Computed values

| compound | space group | functional | magnetic moment per atom [Bohr magnetons per atom] |
|---|---|---|---|
| CdSbO3 | R3 | r²SCAN+D4 | 0.0 |
| ordered Ge₀.₅Si₀.₅HF₃ | #160 | rev-vdW-DF2 | 0.0 |
| As₂La₂Pt | #194 | r²SCAN | 0.0 |
| As₂CsRh₂ | #139 | r²SCAN+rVV10 | 0.0 |
| CsBaBi | Pnma | GGA-PBE | 0.0 |
| Cu₂GaSe₄Tl | #121 | HSE | 0.0 |
| AsF₇K₂ | #63 | r²SCAN | 0.0 |
| BaRhTe | #194 | GGA-PBE | 0.0 |
| Be₂Os₂ReV₃ | #5 | GGA-PBE | 0.0 |
| Au₃Ca₅ | #140 | r²SCAN | 0.0 |
| Fe₂RbS₃ | #63 | GGA-PBE | 0.0 |
| Fe₃Mn | #123 | r²SCAN | 1.2 |